Calculated properties

crystal, symmetry, functional, result
L12 TiPt3, -, DFT-r2SCAN, bulk elastic modulus 259 GPa
LiBa3Sc2GaAs2O5, I-4m2, r2SCANh, calculated Eg^dir 1.62 eV; theoretical density 5.39 g/cm^3; E_compound − E_competing phases -2 meV/atom